DFT results

P on the C site in monoclinic CLaO (C2/m) (1 in 8) was studied in rMS-RPBEl (remark: doubtful: it includes the strain energy of another functional's geometry), where its ΔE_sub equals 1.3 eV.